Compound & Space group & Case & Functional & Remark & Result \\
\hline
MgCd2BeS4 & Pm & - & DD-RSH-CAM & - & computed band gap 3.64 eV \\
MoAu2Cu & P4/mmm & - & r2SCAN & doubtful & mean Fermi velocity 4.536 10⁵ m/s \\
LaBaO & #129 & - & HSE12s & - & lowest optical phonon at the zone centre (negative if imaginary) 18.74 cm⁻¹ \\
Ti2WCu & P4/mmm & - & EAM (force field) & doubtful: it relaxed to a cell whose proportions differ from the given one's by over 8% & elastic constant C44 93.42 GPa; Poisson's ratio (Hill average) 0.319; longitudinal speed of sound in a polycrystal 5.238 km/s; transverse speed of sound in a polycrystal 2.703 km/s; elastic Debye temperature 358.7 K \\
SnCdCu2STe3 & #8 & at 1 gigapascals & HISS+SOC & - & volume 27.2 Å³/atom \\
Ba2CoAuN & P4/mmm & at 4.5 GPa & SOGGA & - & volume 20.9 Å³/atom \\
Hg2Au2YMg & #164 & keeping the MgYAu2Zn2 lattice & mBEEF & - & density of states within about 0.2 eV of the Fermi level 0.374 states/eV per atom \\
Cd2Hg2S3Te & #160 & - & HISS & doubtful: the gap is so narrow that the bands may be inverted & mean electron mass 0.07 m_e \\
Rb4H2O2BrCl & #6 & - & optPBE-vdW & - & energy of formation -1.70 eV/atom \\
Al5Ga2Sb7 & #160 & - & AM05 & doubtful: it includes the strain energy of another functional's geometry & energy of formation -0.12 eV/atom \\
Sr2RuZnO6 & C2/m & - & PBEsol+DMFT & - & largest lasting moment of a d shell in the paramagnet 1.408 μB; largest instantaneous moment of a d shell 2.093 μB \\
GaIn3S4Te2 & #8 & - & optPBE-vdW & - & volume 31.2 Å³/atom \\
CuAgBa2Sb2 & #187 & keeping the Ba2AgCuAs2 lattice & TASK & - & density of states within about 0.2 eV of the Fermi level 0.042 states/eV per atom \\
ZnCdMg2O4 & #47 & - & RS-DDH & - & computed band gap 3.13 eV \\
MnCaCs2Br6 & #164 & - & HSE06 & - & largest spin moment on one atom 4.666 μB \\
CdSnZn2Te4 & I-4 & - & r²SCAN+D3(BJ)-ATM & without LO-TO splitting & top optical phonon 177 cm-1 \\